DFT results

optB88-vdW//rev-vdW-DF2 gives CH(ads) on Ru(101̄1) (simulation cell of 0.93 nm² in the surface plane) an average formation energy per adsorbate at a coverage of 1.1 nm⁻², relative to gas-phase CH₄ and H₂ of 0.05 eV, an average formation energy per adsorbate at a coverage of 4.3 nm⁻², relative to gas-phase CH₄ and H₂ of 0.17 eV, an average formation energy per adsorbate at a coverage of 7.6 nm⁻², relative to gas-phase CH₄ and H₂ of 0.40 eV, an average formation energy per adsorbate at a coverage of 9.7 nm⁻², relative to gas-phase CH₄ and H₂ of 0.49 eV, an average formation energy per adsorbate at a coverage of 11.9 nm⁻², relative to gas-phase CH₄ and H₂ of 0.63 eV and an average formation energy per adsorbate at a coverage of 15.1 nm⁻², relative to gas-phase CH₄ and H₂ of 0.87 eV. r2SCAN+rVV10 predicts that BiCl₃ adsorbed on the bare (111) facet of Cu (coverage 1.14 per nm², reacted: split into Bi (on Cu) and 3 × Cl (on Cu), 3 Bi-Cl bonds opened) (remark: this method missed its lab check; other products may be lower) has a reactive chemisorption energy, gas-phase reference (negative = exothermic) of -3.99 eV. B2GP-PLYP-D3(BJ)//ωB97X-D3(BJ) predicts that the gas-phase dissociative ionization e⁻ + Co(C2Me2)(CO)(NO) → Co(C2Me2)(NO)⁺ + CO + 2 e⁻ (C2Me2: 2-butyne) (remark: not checked against measurements; a ground state's spin is unsure) has a thermochemical threshold at 0 K of 8.63 eV. RPBE//r2SCAN+rVV10 predicts that the etch step *MoOF3 + *F → MoOF4(g) (the Mo is an adatom, and takes F from the terrace) on Mo(110) with 8.0×10¹⁴ cm⁻² F adsorbed on the terrace (lateral cell area of 1.12 nm²) (remark: not checked against measurements; the reference surface isn't in its lowest form) has an E_rxn to the isolated products of 1.32 eV, a reaction energy with the adsorbed products as the final state of 0.30 eV and a reaction energy of the product desorption step of 1.02 eV. ωB97X-D3(BJ) gives gaseous Ge(SiH3)⁻ (triplet, anion of: (silyl)germanium) a Hirshfeld atomic charge of Ge of -0.58 e, a net Hirshfeld charge of the SiH3 fragment of -0.42 e, a Hirshfeld spin population on the Ge atom of 1.69 and a sum of Hirshfeld atomic spin populations over the silyl ligand of 0.31. a collision-limit estimate on r2SCAN-D4//PBE0-D3(BJ) predicts that the gas-phase reaction SiF3(SMe) → SiF3 + SMe (remark: not checked against measurements) has a log10 of an upper bound on the high-pressure rate constant in s⁻¹ at 200 °C of -22.4, a log10 of an upper bound on the high-pressure rate constant in s⁻¹ at 300 °C of -15.2 and a log10 of an upper bound on the high-pressure rate constant in s⁻¹ at 400 °C of -10.2. transition-state theory on optB88-vdW//r2SCAN+rVV10 gives the reaction Mo(CO)6 → Mo(CO)5* + CO at a full inhibitor layer of trimethoxy(propyl)silane (bound by Si(nPr)(OMe)3 + H* → SiC5H13O2* + CH4O; 2.8 per nm²) on amorphous SiO2 with 4.1 OH per nm² (1.45 nm² cell, gas at 10 Pa) (remark: not checked against measurements; from a constrained structure, not a true saddle; one patch of a glass that a learned potential made; the slab has a lower form; with estimated vibrations) a log10 of the surface reaction rate constant relative to the adsorbed state, k in s⁻¹, T = 250 °C of -24.5. ωB97M-V with measured sublimation enthalpies and rev-vdW-DF2's formation energy of the solid predicts that the reaction RuCp2(g) + 2.024 Al(CH3)3(g) → RuAl(s) + 1.024 Al(CH3)2Cp(g) + 4/3 CpH(g) + 47/21 CH4(g) (remark: this method missed its lab check) has a 298 K reaction enthalpy of -1.75 eV. DFT (r2SCAN) predicts that CsCl-type NiAl(110) with one adsorbed H atom per cell (93 Å² surface cell) (remark: not checked against measurements) has a fraction of reflected electrons with conserved in-plane wavevector of 0.90 and a share of reflected electrons that change band of 0.05. rev-vdW-DF2 predicts that Ta((CH3)3CN)(HN(CH3)2)(N(CH3)2)2(NH) adsorbed on N-terminated ε-TaN(10-11) has a longest intra-adsorbate C-N bond length of 1.49 Å and a r(C–H) within the adsorbate of 1.15 Å. r2SCAN ΔSCF on HSE06 geometries gives a Si atom (bonded to 3 O at 1.61 to 1.63 Å and 1 S at 2.12 Å; bonded to the added S; 3.2 Å into the amorphous SiO2 from the interface) at a Si dangling bond (backed by three O) with added SH (charge 0; 3.3 Å into the amorphous SiO2 from the interface) in a stack of SiO2 on Si(001) (remark: atoms' shifts narrowly missed their lab check; one small model of the interface; the frozen core made Si's shifts 12% too large in test molecules) a Si 2p chemical shift relative to the same atom in the absence of the defect of 0.42 eV. harmonic transition-state theory on r2SCAN+rVV10//rev-vdW-DF2 predicts that the reaction Cu(hfac)2* → Cu(CF3C(O)CC(CF3)O)(hfac)* + H* on Al-terminated θ-CuAl2(001) precovered with 0.5 hfac per nm² (1.83 nm² cell, hfac: hexafluoroacetylacetonate) (remark: the same calculation in rev-vdW-DF2 missed its lab check on clean surfaces' barriers; the surface itself rearranges; may be too fast, as any rise to the separated fragments isn't counted) has a log₁₀ of the reaction probability per gas-surface collision at 300 °C, without blocking by the layer of 0.0. ωB97M-V/SMD//B3LYP-D4 gives the aqueous cleavage of the Si-Si bond of Si(OH)-Si at a corner of a ten-atom cage cut from silicon and capped with H, as on a (111) face (a cluster model of silicon) by HF (3 additional explicit water molecules, 1 M etchant, associative mechanism) (remark: this method missed its lab check; no saddle was found, so a constrained structure stands in for it) a Gibbs free energy of TS2 (Si–Si bond cleavage) relative to the separated reactants at 25 °C of 86.8 kJ/mol. hybrid DFT (HSE06) predicts that wurtzite Al0.75Sc0.25N with Ca on 4.17% of the cation sites and Zr on 4.17% of the cation sites (stress-free, one quasi-random Al32Sc12Zr2Ca2N48 cell) has a low-frequency dielectric constant for E ⊥ c, clamped cell of 9.43 and an εzz (static, z ∥ c) at constant strain of 12.93. LDA on r2SCAN+rVV10 geometries gives Mg replacing Al at the 180° (213̄0) DW in wurtzite-phase AlN (IDB*-type boundary kinked every 2½ cells, advancing by displacement of its kinks, defect in the -1 charge state, 123 Å² of wall per defect) (remark: not checked against measurements; uncorrected for its images' field, which can attract the wall) a defect–wall interaction energy, with attraction counted as positive of 0.079 eV and an absolute energy difference between the two domains of 0.000 eV. PBEsol (partly with r2SCAN force constants) + T-matrix and Boltzmann transport gives the point defect Sn_{Ga} in alpha-gallium oxide (direction-averaged, q = +1, n_def = 1e20 cm⁻³, carrier-phonon scattering not included) (remark: the same calculation in r2SCAN missed its lab check on dopants that give free carriers; the defect's scattering is probably a little low) a κph at 300 K for a 20 nm phonon-boundary scattering length of 5.55 W/(m K), a κph at 300 K for a 100 nm phonon-boundary scattering length of 8.49 W/(m K) and a κph at 300 K for a 1000 nm phonon-boundary scattering length of 12.4 W/(m K).